Computed values

1. BeSnSiO5 in P21/m: r²SCAN formation energy from the elements -2.44 eV/atom
2. Ba2Sr4PbFe4O10Br6 in P-4m2: r²SCAN+U formation energy from the elements -2.27 eV/atom
3. K3Ag2 in C2/c: r²SCAN formation energy from the elements 0.07 eV/atom
4. KNb3O6(SeO3)2 in R32: r²SCANh formation energy from the elements -2.18 eV/atom
5. ordered Hg0.75Cd0.25Br2 in R-3m: r²SCAN+rVV10 formation energy from the elements -0.65 eV/atom
6. Ni2RhIr2 in C2/m: r²SCAN formation energy from the elements 0.01 eV/atom
7. SmIn2Ga3O9 in P63cm: r²SCAN formation energy from the elements -2.26 eV/atom
8. Ti2SiTe2 in R-3m: optB86b-vdW formation energy from the elements -0.62 eV/atom
9. carbon diselenide in Cmce: HSE06+D3 formation energy from the elements 0.80 eV/atom
10. LiCuBe6Al in I41md: r²SCAN formation energy from the elements -0.07 eV/atom
11. tungsten sulfoselenide in P-6m2: HSE06+D3 formation energy from the elements -0.75 eV/atom
12. CrIr2V3O12 in Imma: r²SCAN+U formation energy from the elements -1.89 eV/atom